compound & symmetry & system & method & remark & lattice thermal conductivity (a) [W/(m K)] & lattice thermal conductivity (b) [W/(m K)] & lattice thermal conductivity (c) [W/(m K)] \\
\hline
rhombohedral Zn$_{3}$GaCr$_{8}$S$_{16}$ & R3m, #160 & absolute temperature 600 K & r²SCAN & metallic, and in good metals electrons carry most of the heat; the lattice part leaves out scattering by electrons, so may be too high & 8.0 & 8.0 & 8.6 \\